DFT results

Crystal & System & Theory & Remark & ¹⁷O quadrupolar coupling constant C_Q [MHz] & Asymmetry ηQ of the quadrupole coupling tensor \\
\hline
melt-quenched amorphous InGaZnO4 (quench rate 3 K/ps) & O atom (bonded to 1 Ga and 3 Zn at 1.95 to 2.02 Å), undefected host, quenched structure no. 4 & r2SCAN & such values missed their lab check; a learned potential made the glass; the sign means little, as η is near 1 & -2.18 & 0.99 \\